formula & symmetry & system & method & remark & result \\
\hline
Al2GeSe & I-42d & - & HSE06 & - & κph at 300 K along the most thermally conductive direction, from the BTE at the HSE06 level 22.62 W/m-K \\
BaNi2F6 & Pnma & temperature: 300, grain: 50 & HSE06 & without scattering by spins & κph at 300 K along the most thermally conductive direction, from the BTE at the HSE06 level 2.86 W/m-K; mean phonon thermal conductivity κph at 300 K for isotopically pure material (Boltzmann transport, HSE06) 2.49 W/m-K; phonon thermal conductivity along a at 300 K from the BTE with HSE06 force constants 2.20 W/m-K; HSE06-BTE κl ∥ b at 300 K 2.86 W/m-K; κL,c (300 K, BTE, HSE06) 2.38 W/m-K \\
Mn3Ga2O8 & C2/m & temperature: 300 & HSE06 & without scattering by spins & κph at 300 K along the most thermally conductive direction, from the BTE at the HSE06 level 33.94 W/m-K; mean phonon thermal conductivity κph at 300 K for isotopically pure material (Boltzmann transport, HSE06) 18.43 W/m-K; phonon thermal conductivity along a at 300 K from the BTE with HSE06 force constants 7.61 W/m-K; HSE06-BTE κl ∥ b at 300 K 33.94 W/m-K; κL,c (300 K, BTE, HSE06) 10.41 W/m-K \\
Mg6SeS5 & C2/m & - & HSE06 & - & κph at 300 K along the most thermally conductive direction, from the BTE at the HSE06 level 6.34 W/m-K \\
ZnBeSe2 & I-42d & - & HSE06 & - & κph at 300 K along the most thermally conductive direction, from the BTE at the HSE06 level 18.21 W/m-K \\
Ca2BiMnO6 & P2_1/c & temperature: 300 & HSE06 & without scattering by spins & κph at 300 K along the most thermally conductive direction, from the BTE at the HSE06 level 2.25 W/m-K; mean phonon thermal conductivity κph at 300 K for isotopically pure material (Boltzmann transport, HSE06) 2.15 W/m-K; phonon thermal conductivity along a at 300 K from the BTE with HSE06 force constants 2.05 W/m-K; HSE06-BTE κl ∥ b at 300 K 2.20 W/m-K; κL,c (300 K, BTE, HSE06) 2.25 W/m-K \\
CaAs2O6 & P-31m & temperature: 300 & HSE06 & - & κph at 300 K along the most thermally conductive direction, from the BTE at the HSE06 level 23.19 W/m-K; mean phonon thermal conductivity κph at 300 K for isotopically pure material (Boltzmann transport, HSE06) 18.14 W/m-K; 4ph share of the total scattering rate of heat-carrying phonons at 300 K (HSE06 phonon BTE) 3.8 %; phonon MFP at 50% of cumulative κL at 300 K from the HSE06 Boltzmann transport equation 38.9 nm; phonon thermal conductivity along a at 300 K from the BTE with HSE06 force constants 23.19 W/m-K; HSE06-BTE κl ∥ b at 300 K 23.19 W/m-K \\
ZrSi2O6 & C2/c & temperature: 300 & HSE06 & - & κph at 300 K along the most thermally conductive direction, from the BTE at the HSE06 level 12.92 W/m-K; mean phonon thermal conductivity κph at 300 K for isotopically pure material (Boltzmann transport, HSE06) 10.08 W/m-K; 4ph share of the total scattering rate of heat-carrying phonons at 300 K (HSE06 phonon BTE) 11.8 %; phonon MFP at 50% of cumulative κL at 300 K from the HSE06 Boltzmann transport equation 47.8 nm; phonon thermal conductivity along a at 300 K from the BTE with HSE06 force constants 8.78 W/m-K; HSE06-BTE κl ∥ b at 300 K 8.95 W/m-K \\
CuPt-ordered GaAlAs2 & R3m & - & HSE06 & - & κph at 300 K along the most thermally conductive direction, from the BTE at the HSE06 level 46.08 W/m-K \\
BaLa2O4 & Fd-3m & - & HSE06 & - & κph at 300 K along the most thermally conductive direction, from the BTE at the HSE06 level 7.00 W/m-K \\
Lu2ZrO5 & C2/c & temperature: 300 & HSE06 & - & κph at 300 K along the most thermally conductive direction, from the BTE at the HSE06 level 6.18 W/m-K; mean phonon thermal conductivity κph at 300 K for isotopically pure material (Boltzmann transport, HSE06) 5.78 W/m-K; 4ph share of the total scattering rate of heat-carrying phonons at 300 K (HSE06 phonon BTE) 5.0 %; phonon MFP at 50% of cumulative κL at 300 K from the HSE06 Boltzmann transport equation 50.9 nm; phonon thermal conductivity along a at 300 K from the BTE with HSE06 force constants 6.10 W/m-K; HSE06-BTE κl ∥ b at 300 K 5.54 W/m-K \\
Ni2GeO4 & Fd-3m & temperature: 300 & HSE06 & without scattering by spins & κph at 300 K along the most thermally conductive direction, from the BTE at the HSE06 level 34.67 W/m-K; mean phonon thermal conductivity κph at 300 K for isotopically pure material (Boltzmann transport, HSE06) 35.74 W/m-K; phonon thermal conductivity along a at 300 K from the BTE with HSE06 force constants 34.67 W/m-K; HSE06-BTE κl ∥ b at 300 K 34.67 W/m-K; κL,c (300 K, BTE, HSE06) 34.67 W/m-K \\